First-principles data

Formula  Symmetry  System  Method  Remark  Energy per unit cross-sectional area to cleave into two relaxed surfaces [J m⁻²]
copper  Fm-3m, No. 225  cleavage along a (100) plane doped with Ni at Cu sites, 3.92 Ni atoms/nm² (1 per 4 primitive surface cells), charge-neutral supercell, cleaved between atomic layers 1.79 Å apart  r²SCAN+rVV10 on r²SCAN geometries  not checked against measurements  4.32